Calculated properties

Calculations on Mg3CoO4 in I-43m with r²SCAN+U yield a calculated band gap of 2.89 eV.

Calculations on Sr11CaGdBi11Cu12S36 in Pm with hybrid DFT (HSE06) yield a calculated band gap of 2.00 eV.

Calculations on SrPbTe2 in P4/mmm with hybrid DFT (HSE06) yield a calculated band gap of 1.54 eV.

Calculations on Zr13C8Se8 in R-3m with DFT (r2SCAN) yield a calculated band gap of 0.00 eV.

With hybrid DFT (HSE06), we obtain for BaGa2Se4 in Cccm a calculated band gap of 2.85 eV.

With HSEsol, we obtain for PbIn32Sn8S31 in P1 a calculated band gap of 1.05 eV.

Calculations on CsKNaBP2 in P4/nmm with hybrid DFT (HSE06) yield a calculated band gap of 2.64 eV.

Calculations on InHf9TaO21 in P-1 with hybrid DFT (HSE06) yield a calculated band gap of 2.06 eV.

With r²SCANh, we obtain for Y7Al16SbN24 in Pm a calculated band gap of 2.31 eV.

Calculations on SrNdAlGeO6 in P42/m with hybrid DFT (HSE06) (remark: 4f levels left out) yield a calculated band gap of 5.40 eV.

Calculations on Ti7C6 in R-3 with DFT (r2SCAN) yield a calculated band gap of 0.00 eV.

With DFT (r2SCAN), we obtain for CaYNiGa3 in Pmmn a calculated band gap of 0.00 eV.

With hybrid DFT (HSE06), we obtain for TlScW2O8 in P2/c a calculated band gap of 3.70 eV.

Calculations on Sr7PbS8 in Fm-3m with hybrid DFT (HSE06) yield a calculated band gap of 3.30 eV.

With hybrid DFT (HSE06), we obtain for Cs16PbTh7Se24 in Cm a calculated band gap of 1.29 eV.

Calculations on La3SbN in Pnma with DFT (r2SCAN) yield a calculated band gap of 0.00 eV.

Calculations on Ca3CoHfO6 in C2/c with r²SCAN+U+rVV10 yield a calculated band gap of 3.38 eV.

With hybrid DFT (HSE06), we obtain for Cu2MgI4 in P-3m1 a calculated band gap of 3.09 eV.

With hybrid DFT (HSE06), we obtain for CaO in P63/mmc a calculated band gap of 5.15 eV. Experimentally, CaO (Fm-3m) has a band gap of 7.0 eV.

With r²SCAN+rVV10, we obtain for CaHf2SnS6 in P21/m a calculated band gap of 1.14 eV.

With GW (G0W0 from r²SCAN), we obtain for NaCdInI4 in Pnma (start: r²SCAN) a calculated band gap of 3.32 eV.

With hybrid DFT (HSE06), we obtain for MgSn2WO6 in R3 a calculated band gap of 2.46 eV.

With r²SCANh, we obtain for PdIn16Ge7S32 in C2/m a calculated band gap of 1.13 eV.

Calculations on NaScSe2 in R-3m with r²SCANh yield a calculated band gap of 2.24 eV.